DFT results

Calculations on ReTc [P-6m2] with DFT (r2SCAN) yield a permittivity at 633 nm (ε1) of 2.0 and a permittivity at 633 nm (ε2) of 29. Calculations on Ca5RhPd4 [P4/mmm, no. 123] with DFT (r2SCAN) yield a permittivity at 633 nm (ε1) of -10 and a permittivity at 633 nm (ε2) of 9.8. Calculations on Zr4GeTe5 [C2/m, no. 12] with r2SCAN+rVV10 yield a permittivity at 633 nm (ε1) of 3.2 and a permittivity at 633 nm (ε2) of 11. With DFT (r2SCAN), we obtain for Rh4CuZn5 [P4/mmm, no. 123] a permittivity at 633 nm (ε1) of -3.4 and a permittivity at 633 nm (ε2) of 17. Calculations on Nd4MgIr [F-43m] with DFT (r2SCAN) yield a permittivity at 633 nm (ε1) of -3.0 and a permittivity at 633 nm (ε2) of 21. With r2SCAN+rVV10, we obtain for Cu4GaTe5 [R3m, no. 160] a permittivity at 633 nm (ε1) of 0.34 and a permittivity at 633 nm (ε2) of 3.3. Calculations on ScAl7 [Fm-3m, no. 225] with DFT (r2SCAN) yield a permittivity at 633 nm (ε1) of -27 and a permittivity at 633 nm (ε2) of 33. With DFT (r2SCAN), we obtain for Hf4N3S [P63/mmc] a permittivity at 633 nm (ε1) of -11 and a permittivity at 633 nm (ε2) of 25. Calculations on PrCr2Al20 [Fd-3m, no. 227] with DFT (r2SCAN) yield a permittivity at 633 nm (ε1) of -17 and a permittivity at 633 nm (ε2) of 30. Calculations on La4SnAs2S [P2/m, no. 10] with r2SCAN+rVV10 yield a permittivity at 633 nm (ε1) of 6.0 and a permittivity at 633 nm (ε2) of 7.5. Calculations on Bi2AuSe2 [P21/m, no. 11] with r2SCAN+rVV10 yield a permittivity at 633 nm (ε1) of 9.7 and a permittivity at 633 nm (ε2) of 23. With DFT (r2SCAN), we obtain for BiIn2MoO8 [Cmmm] a permittivity at 633 nm (ε1) of 5.1 and a permittivity at 633 nm (ε2) of 1.5. Calculations on LaY2Ge4 [Immm, no. 71] with DFT (r2SCAN) yield a permittivity at 633 nm (ε1) of 1.4 and a permittivity at 633 nm (ε2) of 14. Calculations on Y6RuZn5 [Cmmm, no. 65] with DFT (r2SCAN) yield a permittivity at 633 nm (ε1) of 3.1 and a permittivity at 633 nm (ε2) of 16. Calculations on NiZnGe [I4/mmm, no. 139] with DFT (r2SCAN) yield a permittivity at 633 nm (ε1) of -11 and a permittivity at 633 nm (ε2) of 21. With DFT (r2SCAN), we obtain for Sc4GeTe2S [P2/m] a permittivity at 633 nm (ε1) of 4.3 and a permittivity at 633 nm (ε2) of 12. With DFT (r2SCAN), we obtain for CaYNi2 [Amm2, no. 38] a permittivity at 633 nm (ε1) of -2.4 and a permittivity at 633 nm (ε2) of 17. Calculations on Mg5In2Ga5 [C2/m, no. 12] with DFT (r2SCAN) yield a permittivity at 633 nm (ε1) of -35 and a permittivity at 633 nm (ε2) of 30. Calculations on La6In5Sb [Immm] with DFT (r2SCAN) yield a permittivity at 633 nm (ε1) of -5.3 and a permittivity at 633 nm (ε2) of 24. With DFT (r2SCAN), we obtain for ZrNi2Pt [I-4m2] a permittivity at 633 nm (ε1) of 12 and a permittivity at 633 nm (ε2) of 23. With DFT (r2SCAN), we obtain for La3Pd2Ag4 [C2/m, no. 12] a permittivity at 633 nm (ε1) of -3.9 and a permittivity at 633 nm (ε2) of 11. With DFT (r2SCAN), we obtain for Sc5Rh2PdIn2 [P4/mbm] a permittivity at 633 nm (ε1) of -0.66 and a permittivity at 633 nm (ε2) of 20. With r2SCAN+rVV10, we obtain for Ba2PdCuBi2 [P-6m2] a permittivity at 633 nm (ε1) of 6.2 and a permittivity at 633 nm (ε2) of 11. With DFT (r2SCAN), we obtain for CaAgO2 [Cmmm] a permittivity at 633 nm (ε1) of -2.9 and a permittivity at 633 nm (ε2) of 4.0.